First-principles data

Q: What does r2SCAN+rVV10 give for one H2O molecule in Si<sub>32</sub>C<sub>16</sub>O<sub>48</sub>H<sub>32</sub> supercell representing OSG (SiCOH) with one CH<sub>2</sub> bridge per three oxygen bridges (transition state at the bottleneck of one cell, in a ring of 8 Si, 2 C and 6 O atoms, centered 1.51 Å from the nearest atom of the unperturbed glass, shortest contact H–O 1.78 Å) (remark: the glass is a bond-switching model)?
A: The highest harmonic frequency of the guest (host atoms fixed) is 3830 1/cm, the 2nd highest harmonic eigenfrequency of the guest with the glass immobilised is 3670 1/cm, the ω<sub>harm</sub> of the guest (3rd highest mode, fixed host) is 1620 1/cm, the 4th highest harmonic normal-mode frequency of the gas species with the glass network fixed is 560 1/cm, the 5th highest harmonic normal-mode frequency of the gas species with the glass network fixed is 360 1/cm and the 6th highest harmonic normal-mode frequency of the gas species with the glass network fixed is 260 1/cm.